First-principles data

We ran PBEsol on HSE06 geometries on a defect pair of a H interstitial and a vanadium dopant on a Si site in 4H-silicon carbide (space group P6₃mc) (4H polytype, charge 0, spin 1, on the quasi-cubic site of Si, about Cs symmetry, nucleus: V with 1 H at 1.74 Å and 5 C at 1.97 to 2.54 Å, part of the defect and with the most spin) (remark: transition-metal guests' couplings missed their lab check; the orbital term is left out, and may be large) and found that its isotropic ⁵¹V hyperfine coupling constant is -91.7 MHz and its vanadium-51 axial hyperfine parameter b (with A∥ = a + 2b) is 35.7 MHz.